With PBEsol ΔSCF on r²SCAN+rVV10 geometries, we obtain for a Co atom (in C11H10Co2O5; bonded to 4 C and Co, and to 2 Mo of the surface) of the adsorbed product of the step CCTBA → CO* + C11H10Co2O5* (CCTBA dissociates at its Co-C bond) on uncovered (110) face of molybdenum (areal coverage of 0.89 per square nanometer) (remark: not checked against measurements; the product may have lower forms; less sure for a transition metal in a compound) a core-level Co 2p3/2 binding-energy shift (relative to Co bonded to 5 C and Co in gaseous CCTBA, after adding the adsorbate-free surface's work function) of -3.10 eV.
With PBEsol ΔSCF on r²SCAN+rVV10 geometries, we obtain for a surface Co atom (bonded to 9 Co, and to Co of the adsorbate; level with the adsorbate-free surface's top heavy atom; one of 3 alike) beside the adsorbed product of the step Co(C5H5)(CO)* → Co(C5H5)* + CO* (earlier: CoCp(CO)2 dissociates at its bond to CO) on uncovered (0001) face of cobalt (areal coverage of 1.19 per square nanometer) (remark: its lab check passed, but had no case like this; the product may have lower forms; about the mean of a spin-split line) a Co 2p3/2 chemical shift referenced to the substrate's own Co 2p3/2 line of -0.01 eV.
With RPBE ΔSCF on r²SCAN+rVV10 geometries, we obtain for a Co atom (bonded to 3 C and N, and to 3 Cu of the surface) of intact adsorbed Co(CO)3(NO) on uncovered (111) face of copper (areal coverage of 1.14 per square nanometer) (remark: not checked against measurements; less sure for a transition metal in a compound) a vacuum-referenced Co 2p3/2 BE shift (WF of the adsorbate-free surface added) from Co coordinated to N and 3 C in Co(CO)₃(NO) vapor of -3.34 eV.
Calculations on a surface Co atom (bonded to 7 Si, and to Nb of the adsorbate; 0.6 Å below the adsorbate-free surface's top heavy atom; one of 3 alike) beside reacted NbCl5 (split into Cl3Nb (on Co and Si) and 2 × Cl (on Si)) on adsorbate-free CoSi₂(111) cut to expose an intact Si-Co-Si sandwich layer (areal coverage of 0.91 per square nanometer) with r²SCAN ΔSCF on r²SCAN+rVV10 geometries (remark: its lab check passed, but had no case like this; other products may be lower) yield a Co 2p3/2 chemical shift referenced to the substrate's own Co 2p3/2 line of -0.15 eV, an initial-state Co 2p3/2 chemical shift referenced to the substrate signal of 0.02 eV and a final-state component of the Co 2p3/2 CLS (referenced to the substrate line) of -0.17 eV.
Calculations on a Co atom (in C12H10Co2O6; bonded to 5 C and Co, and to Al of the surface; one of 2 alike) of reacted dicobalt hexacarbonyl tert-butylacetylene (rearranged) on uncovered (111) face of aluminum (areal coverage of 0.91 per square nanometer) with PBEsol ΔSCF on r²SCAN+rVV10 geometries (remark: not checked against measurements; other products may be lower; less sure for a transition metal in a compound) yield a core-level Co 2p3/2 binding-energy shift (relative to Co bonded to 5 C and Co in gaseous CCTBA, after adding the adsorbate-free surface's work function) of -2.65 eV.
Calculations on a Co atom (in C6H5CoO; bonded to 6 C, and to 3 Ti of the surface) of the adsorbed product of the step CoCp(CO)2 → Co(C5H5)(CO)* + CO* on uncovered (0001) face of titanium (areal coverage of 0.84 per square nanometer) with PBEsol ΔSCF on r²SCAN+rVV10 geometries (remark: not checked against measurements; the product may have lower forms; less sure for a transition metal in a compound) yield a core-level Co 2p3/2 binding-energy shift (relative to Co bonded to 7 C in gaseous CoCp(CO)2, after adding the adsorbate-free surface's work function) of -3.24 eV.